{"compound": "amorphous SiO2 with 4.1 OH per nm²", "system": "(diisopropylamino)silane adsorbed, 1.45 nm² cell", "method": "transition-state theory on optB88-vdW//r²SCAN+rVV10", "remark": "not checked against measurements; one patch of a glass that a learned potential made; the reference surface relaxed to a lower form; the slab has a lower form", "Arrhenius activation energy Ea,des for desorption of the intact molecule, T = 250 °C [eV]": 1.29, "log10 k_des (k_des in s⁻¹) for desorption of the intact molecule at 150 °C": 4.0, "log10 k_des (k_des in s⁻¹) for desorption of the intact molecule at 250 °C": 7.0, "log10 k_des (k_des in s⁻¹) for desorption of the intact molecule at 350 °C": 9.0, "log10 k_des (k_des in s⁻¹) for desorption of the intact molecule at 450 °C": 10.4}
{"compound": "amorphous Al2O3 with 7.2 OH per nm²", "system": "Mo(CO)6 adsorbed on a full inhibitor layer of trichloro(propyl)silane (bound by Si(nPr)Cl3 + H* → SiC3H7Cl2* + HCl; 2.7 per nm²), less one molecule per cell,, 1.11 nm² cell", "method": "transition-state theory on r²SCAN+rVV10", "remark": "not checked against measurements; one patch of a glass that a learned potential made; the slab has a lower form; with estimated vibrations", "Arrhenius activation energy Ea,des for desorption of the intact molecule, T = 250 °C [eV]": 0.71, "log10 of the prefactor of molecular desorption in s⁻¹ at 250 °C": 16.4, "log10 k_des (k_des in s⁻¹) for desorption of the intact molecule at 150 °C": 7.9, "log10 k_des (k_des in s⁻¹) for desorption of the intact molecule at 250 °C": 9.6, "log10 k_des (k_des in s⁻¹) for desorption of the intact molecule at 350 °C": 10.7}
{"compound": "clean (110) facet of W", "system": "tetrakis(dimethylamido)hafnium adsorbed on a full inhibitor layer of hexafluoroacetylacetone (enol) (bound by Hhfac → C5HO2F6* + ½ H2; 2.0 per nm²), A = 1.48 nm² per cell", "method": "transition-state theory on optB88-vdW//r²SCAN+rVV10", "remark": "not checked against measurements; with estimated vibrations", "Arrhenius activation energy Ea,des for desorption of the intact molecule, T = 250 °C [eV]": 1.08, "log10 k_des (k_des in s⁻¹) for desorption of the intact molecule at 150 °C": 6.3, "log10 k_des (k_des in s⁻¹) for desorption of the intact molecule at 250 °C": 8.7, "log10 k_des (k_des in s⁻¹) for desorption of the intact molecule at 350 °C": 10.4}
{"compound": "amorphous Si3N4 film surface with NH2 and NH site densities of 4.3 and 4.3 nm⁻², respectively", "system": "(cyclopentadienyl)trimethoxohafnium adsorbed, A = 1.16 nm² per cell", "method": "transition-state theory on ωB97M-V//r²SCAN+rVV10", "remark": "not checked against measurements; one patch of a glass that a learned potential made; the slab has a lower form", "Arrhenius activation energy Ea,des for desorption of the intact molecule, T = 250 °C [eV]": 1.33, "log10 k_des (k_des in s⁻¹) for desorption of the intact molecule at 150 °C": 6.7, "log10 k_des (k_des in s⁻¹) for desorption of the intact molecule at 250 °C": 9.8, "log10 k_des (k_des in s⁻¹) for desorption of the intact molecule at 350 °C": 11.8}